| formula | space group | theory | total magnetic moment per atom [μB/atom] |
|---|---|---|---|
| Ba3MnO5 | I4/mcm | r2SCAN+U | 0.00 |
| eta-Mo$_4$Co$_2$C | - | r2SCAN | 0.27 |
| LiUPuSe$_4$ | #74 | r2SCAN+rVV10 | 1.00 |
| Tl$_2$CuNiCl$_6$ | #139 | r2SCAN+U | 0.10 |
| ReO$_2$Br$_2$ | #139 | r2SCAN+rVV10 | 0.00 |
| TlAg2CoF8 | P2/m | r2SCAN+U | 0.00 |
| Mn$_{13}$Ge$_2$ | #2 | r2SCAN | 0.00 |
| Hg$_2$RhF$_8$ | #2 | r2SCAN | 0.09 |
| V$_6$CrFe$_5$ | #71 | r2SCAN | 0.29 |
| K2NiI4 | P-1 | r2SCAN+U+rVV10 | 0.00 |
| Sc$_8$SiTe$_3$ | #6 | r2SCAN | 0.00 |
| orthorhombic rubidium hexafluorouranate(IV) (Rb2UF6) | Cmcm | r2SCAN+U | 0.22 |